P1 Se1 Y1 Zr1 in R3m, neutral point defect Va_P, 28 atoms per supercell, pure elements as reference
functional: DFT-r2SCAN
defect formation enthalpy ΔH_f: 4.45 eV

Ga2 Pt1 Rh3 in P2/m, neutral point defect Rh_Ga, 24 atoms per supercell, pure elements as reference
functional: DFT-r2SCAN
defect formation enthalpy ΔH_f: 1.96 eV

Cd5 S6 Se1 Zn2 in R3m, neutral point defect Cd_Zn (next to 4 S), 42 atoms per supercell, pure elements as reference
functional: DFT-HSE06
defect formation enthalpy ΔH_f: 0.12 eV

In1 La12 Y3 in P4/mmm, neutral point defect Va_La (site 4 of 5), 32 atoms per supercell, pure elements as reference
functional: r2SCAN+D3(BJ)
defect formation enthalpy ΔH_f: 1.70 eV

La1 O6 Sr2 Ta1 in P2₁/c, neutral point defect Va_O (site 1 of 3), 40 atoms per supercell, pure elements as reference
functional: DFT-r2SCAN
defect formation enthalpy ΔH_f: 6.92 eV

Mo3 S1 Te7 Ti1 in Pm, neutral point defect Va_Te (site 7 of 7), 24 atoms per supercell, pure elements as reference
functional: DFT-r2SCAN
remark: doubtful: it includes the strain energy of another functional's geometry
defect formation enthalpy ΔH_f: 2.79 eV

C1 Ge15 in P1, neutral point defect Va_Ge (site 2 of 15), 32-atom cell, Ge-rich growth conditions
functional: DFT-r2SCAN
defect formation enthalpy ΔH_f: 2.87 eV

N5 Nb3 Ta1 V1 in Amm2, neutral point defect Va_Nb (site 3 of 3), 50 atoms per supercell, pure elements as reference
functional: DFT-r2SCAN
defect formation enthalpy ΔH_f: 4.00 eV

Ag2 Ge1 Mn1 S4 in I4̄, neutral point defect Va_Mn, 32 atoms per supercell, pure elements as reference
functional: DFT-r2SCAN
defect formation enthalpy ΔH_f: 3.68 eV

RbKSe5 in Cm, neutral K vacancy, 28-atom cell, from the pure elements
functional: DFT-r2SCAN
defect formation enthalpy ΔH_f: 3.03 eV

Ba6 In2 O1 in P2₁/c, neutral point defect Va_Ba (site 2 of 3), 36 atoms per supercell, pure elements as reference
functional: DFT (LDA)
remark: doubtful: it includes the strain energy of another functional's geometry
defect formation enthalpy ΔH_f: 1.62 eV

Cu2 Y1 Zn1 in Pnma, neutral point defect Y_Cu (9-fold site), 32 atoms per supercell, pure elements as reference
functional: OFR2
remark: doubtful: it includes the strain energy of another functional's geometry
defect formation enthalpy ΔH_f: 1.59 eV